{"formula": "amorphous Ga-Zn oxide (Ga:Zn = 1:1)", "case": "O atom (bonded to 2 Ga and 1 Zn; 2.92 Å from the defect) at an O vacancy with one H 2.5 Å away (charge -1; as H on metal; the missing O was bonded to 1 Ga and 2 Zn; the metals nearest to the vacant site are Ga at 1.6 Å, Zn at 1.7 Å, Zn at 2.2 Å, Ga at 2.9 Å and Ga at 3.3 Å)", "xc": "DFT (r2SCAN)", "remark": "such values missed their lab check; a learned potential made the glass; metals trap two of the electrons; the sign means little, as η is near 1", "¹⁷O quadrupolar coupling constant C_Q [MHz]": 4.30, "quadrupole asymmetry parameter η": 0.90}
{"formula": "amorphous indium gallium oxide with an atomic In:Ga ratio of 1:2", "case": "O atom (bonded to 2 In and 2 Ga; 3.46 Å from the defect) at interstitial H (charge +1; as a hydroxyl; nearest metals Ga at 2.3 Å, Ga at 2.4 Å, In at 2.5 Å, Ga at 3.0 Å and In at 3.0 Å)", "xc": "HSE06 on r2SCAN geometries", "remark": "such values missed their lab check; a learned potential made the glass", "¹⁷O quadrupolar coupling constant C_Q [MHz]": 1.63}
{"formula": "amorphous In-Zn oxide (In:Zn = 2:1)", "case": "O atom (bonded to 2 In and 1 Zn; 2.87 Å from the defect) at an O vacancy holding two H (charge +2; as one H on metal and a hydroxyl; the missing O was bonded to 4 In; nearest metals In at 1.9 Å, In at 2.4 Å, In at 2.5 Å, In at 2.9 Å and Zn at 3.5 Å)", "xc": "DFT (r2SCAN)", "remark": "such values missed their lab check; a learned potential made the glass", "¹⁷O quadrupolar coupling constant C_Q [MHz]": 5.25, "quadrupole asymmetry parameter η": 0.62}
{"formula": "amorphous In-Ga-Zn oxide (In:Ga:Zn = 2:3:1)", "case": "O atom (bonded to 1 In and 2 Ga; 3.09 Å from the defect) at an O vacancy (charge +2; the missing O was bonded to 1 In, 1 Ga and 1 Zn; nearest metals Zn at 1.7 Å, Ga at 1.9 Å, In at 2.3 Å, Ga at 3.5 Å and Ga at 3.8 Å)", "xc": "DFT (r2SCAN)", "remark": "such values missed their lab check; a learned potential made the glass", "¹⁷O quadrupolar coupling constant C_Q [MHz]": 5.83, "quadrupole asymmetry parameter η": 0.27}
{"formula": "amorphous gallium zinc oxide with an atomic Ga:Zn ratio of 1:2", "case": "O atom (bonded to 2 Ga and 2 Zn; 2.69 Å from the defect) at an O vacancy (charge +2; the missing O was bonded to 1 Ga and 3 Zn; nearest metals Zn at 2.1 Å, Ga at 2.3 Å, Zn at 2.5 Å, Zn at 2.7 Å and Zn at 2.9 Å)", "xc": "HSE06 on r2SCAN geometries", "remark": "such values missed their lab check; a learned potential made the glass; includes a lasting rearrangement of the glass", "¹⁷O quadrupolar coupling constant C_Q [MHz]": 1.80}
{"formula": "amorphous gallium zinc oxide with an atomic Ga:Zn ratio of 2:1", "case": "O atom (bonded to 1 Ga and 3 Zn; 3.07 Å from the defect) at an O vacancy holding two H (charge +2; as one H on metal and a hydroxyl; the missing O was bonded to 2 Ga and 2 Zn; nearest metals Ga at 1.7 Å, Ga at 2.3 Å, Zn at 2.4 Å, Zn at 2.5 Å and Ga at 3.5 Å)", "xc": "DFT (r2SCAN)", "remark": "such values missed their lab check; a learned potential made the glass", "¹⁷O quadrupolar coupling constant C_Q [MHz]": -1.91, "quadrupole asymmetry parameter η": 0.57}
{"formula": "amorphous phase of In-Ga-Zn-O with 2:1:3 cation stoichiometry", "case": "O atom (bonded to 1 In, 1 Ga and 1 Zn at 1.85 to 2.14 Å), defect-free, quenched sample 7", "xc": "DFT (r2SCAN)", "remark": "such values missed their lab check; a learned potential made the glass", "¹⁷O quadrupolar coupling constant C_Q [MHz]": 4.24, "quadrupole asymmetry parameter η": 0.29}